Computed values

1. 6-cation-layer brookite TiO2(100) slab in vacuum, hkl in the 9.2 × 5.4 × 5.1 Å cell setting, 1 HCl/28 Å² adsorbed on each face: r²SCAN+rVV10 (remark: not checked against measurements) surface stress along the cell's 5.12 Å edge (positive if tensile) -3.53 N/m, surface stress perpendicular to the cell's 5.12 Å edge (positive if tensile) -2.16 N/m, magnitude of the shear surface stress along the cell's 5.12 Å edge 0.00 N/m